Simulation summary

DFT-PBEsol run on Ti4AuZn (P4/mmm) (remark: without LO-TO splitting) finished: top zone-centre optical mode = 297 1/cm
MEAM (force field) run on triclinic Pt7Ni4 (P-1) (remark: without LO-TO splitting) finished: top zone-centre optical mode = 205 1/cm
DFT-PBEsol run on hexagonal Sr2Au3Al6 (P-62m) (remark: without LO-TO splitting) finished: top zone-centre optical mode = 362 1/cm
DFT-PBEsol run on monoclinic K2SnBr4 (C2/m) (remark: without LO-TO splitting) finished: top zone-centre optical mode = 136 1/cm
PET-OMat-S (machine-learned potential) run on trigonal Ni2AgIn (P-3m1) (remark: without LO-TO splitting) finished: top zone-centre optical mode = 267 1/cm
DFT-PBEsol run on monoclinic YSc4AlN6 (C2/m) (remark: without LO-TO splitting) finished: top zone-centre optical mode = 646 1/cm
DFT-PBEsol run on TiHf2NbC4 (R3m) (remark: without LO-TO splitting) finished: top zone-centre optical mode = 709 1/cm
DFT-PBEsol run on monoclinic AcHO2 (P2_1) (remark: without LO-TO splitting) finished: top zone-centre optical mode = 3277 1/cm
MACE-MPA-0 (machine-learned potential) run on HfTi2Al2 (P4/mbm) (remark: without LO-TO splitting) finished: top zone-centre optical mode = 384 1/cm
DFT-PBEsol run on monoclinic Ba4PoI4 (C2/m) (remark: without LO-TO splitting) finished: top zone-centre optical mode = 115 1/cm
PET-MAD-S 1.6+D3(BJ) (machine-learned potential) run on tetragonal Fr2SnI4 (I4/mmm) (remark: without LO-TO splitting) finished: top zone-centre optical mode = 103 1/cm
DFT-PBEsol run on hexagonal Co3Pd (P6_3/mmc) (remark: without LO-TO splitting) finished: top zone-centre optical mode = 280 1/cm
MACE-MPA-0 (machine-learned potential) run on tetragonal Zr5RuCo4 (P4/mmm) (remark: without LO-TO splitting) finished: top zone-centre optical mode = 211 1/cm
PET-OMAD-S (machine-learned potential) run on rhombohedral Ge2Si7C (R3m) (remark: without LO-TO splitting) finished: top zone-centre optical mode = 734 1/cm
DFT-PBEsol run on tetragonal LaNiCuAl2 (P4/nmm) (remark: without LO-TO splitting) finished: top zone-centre optical mode = 300 1/cm
MACE-MPA-0 (machine-learned potential) run on TiMn2Ga3 (Cmmm) (remark: without LO-TO splitting) finished: top zone-centre optical mode = 262 1/cm